Simulation summary

IrO2 in Pa-3, (110) facet, 8.6 Å thin film; DFT-LDA (remark: doubtful: it includes the strain energy of another functional's geometry); E_surf: 2.56 J m-2
hcp Fe, (0001) facet, 9.6 Å thin film; GGA-PBE (remark: doubtful); E_surf: 2.93 J m-2 [experiment: Fe (Im-3m): mean surface energy 2 J/m²]
rocksalt TaC, (001) facet, 4.5 Å thin film; DFT-LDA; E_surf: 2.25 J m-2 [experiment: TaC (phase not stated): mean surface energy 1.29 J/m² (1373 K)]
VNbS4 in Cmmm, (010) facet, 16.6 Å thin film; GGA-PBEsol; E_surf: 0.37 J m-2
In2AlSb3 in I-4m2, (100) facet, 4.5 Å thin film; PBE+D3 (remark: doubtful: it includes the strain energy of another functional's geometry); E_surf: 0.48 J m-2
half-Heusler TaCoSb, (110) facet, 10.5 Å thin film; r²SCAN+rVV10 (remark: doubtful: it includes the strain energy of another functional's geometry); E_surf: 1.33 J m-2
PtNiSi2 in P4mm, (110) facet, 4.6 Å thin film; SevenNet-l3i5 (machine-learned potential); E_surf: 0.92 J m-2
Sr2HfZrO6 in I4/m, (100) facet, 8.6 Å thin film; SevenNet-0 (machine-learned potential); E_surf: 1.10 J m-2
β-ZrSi in Cmcm, (010) surface, 19.8 Å film; PET-MAD-S 1.6 (machine-learned potential); E_surf: 2.02 J m-2
YNbN2S in P-6m2, (11-20) surface, 3.6 Å film; GGA-PBEsol; E_surf: 0.90 J m-2
ilmenite-type ZnTiO3 in R-3, (0001) surface, 4.7 Å film; rigid-ion Morse (force field) (remark: doubtful); E_surf: 0.93 J m-2
Al2AsSb in R3m, (11-20) facet, 6.3 Å thin film; PET-OMat-S (machine-learned potential); E_surf: 0.59 J m-2
TiPtSi in Pnma, (010) facet, 5.7 Å thin film; GGA-PBE; E_surf: 2.22 J m-2
Pb2ZrTiO6 in Amm2, (010) surface, 16.1 Å film; GGA-PBE; E_surf: 0.62 J m-2
hexagonal CdTe, (10-10) facet, 16.2 Å thin film; SevenNet-0+D3(BJ) (machine-learned potential); E_surf: 0.31 J m-2
rocksalt HfN, (001) facet, 6.8 Å thin film; GGA-PBEsol; E_surf: 1.66 J m-2
KAlTe2 in I4/mcm, (101) facet, 8.0 Å thin film; PBE+D3 (remark: doubtful: it includes the strain energy of another functional's geometry); E_surf: 0.48 J m-2
PtPb4 in Ccce, (001) facet, 6.7 Å thin film; optB88-vdW; E_surf: 0.54 J m-2
Cu2Sb in P4/nmm, (001) surface, 18.4 Å film; DFT-LDA (remark: doubtful: it includes the strain energy of another functional's geometry); E_surf: 0.72 J m-2
PdNi in P-6m2, (11-20) facet, 5.3 Å thin film; r²SCAN (remark: doubtful: it includes the strain energy of another functional's geometry); E_surf: 1.70 J m-2
In3P2As in Imm2, (010) surface, 6.3 Å film; GGA-PBEsol; E_surf: 0.72 J m-2
MgGeN2 in P3m1, (11-20) facet, 8.0 Å thin film; PET-OMat-S (machine-learned potential); E_surf: 1.10 J m-2
hafnon (HfSiO4), (110) facet, 4.7 Å thin film; GGA-PBEsol; E_surf: 1.37 J m-2
AlCu in Pmmn, (001) surface, 10.3 Å film; PBE+D4 (remark: doubtful: it includes the strain energy of another functional's geometry); E_surf: 1.81 J m-2
Nb2WMo in Cmmm, (010) facet, 6.8 Å thin film; GGA-PBEsol; E_surf: 2.94 J m-2
InAlN2 in P3m1, (11-20) facet, 5.0 Å thin film; PET-OMAD-S (machine-learned potential); E_surf: 1.61 J m-2
rocksalt RbBr, (110) facet, 14.9 Å thin film; r²SCAN+D4 (remark: doubtful: it includes the strain energy of another functional's geometry); E_surf: 0.25 J m-2
Pb3S2Se in P-3m1, (10-10) surface, 11.0 Å film; TPSS (remark: doubtful: it includes the strain energy of another functional's geometry); E_surf: 0.40 J m-2
Fe3Co2 in R-3m, (0001) facet, 8.2 Å thin film; EAM (force field); E_surf: 2.18 J m-2
AgPb in Pm-3m, (110) facet, 15.5 Å thin film; r²SCAN (remark: doubtful: it includes the strain energy of another functional's geometry); E_surf: 0.51 J m-2
PdNi2 in C2/c, (001) surface, 4.2 Å film; EAM (force field); E_surf: 1.57 J m-2
AlBNP in Cm, (010) facet, 7.7 Å thin film; GGA-PBEsol; E_surf: 0.77 J m-2